Computed values

Within r²SCAN, Al1 Ge4 La2 Pd3 (space group P-4m2, No. 115) is found to have a lightness (L*) of 75, a CIELAB a* of -4, a CIE 1976 b* coordinate of 0.00 and a C*_ab of 4.
Hf3 In2 S6 (space group C2/m, No. 12) was studied in r²SCAN, where its In 5s orbital occupancy per atom equals 1.6, its barycentre of the filled part of the In 5s band referenced to the Fermi energy equals -4.45 eV, its In 5p orbital occupancy per atom equals 1.3, its Hf 5d orbital occupancy per atom equals 2.7, its S 3p orbital occupancy per atom equals 4.6 and its barycentre of the filled part of the S 3p band referenced to the Fermi energy equals -4.31 eV.